DFT results

[optB86b-vdW] a bilayer of BiTeBr (Te-Bi-Br from the bottom) in AbC AbC stacking, sites lettered from the bottom, anions in capitals (remark: not checked against measurements): VBM energy with the top-side vacuum level set to zero = -6.628 eV, CBM energy referenced to the top-surface vacuum level = -5.634 eV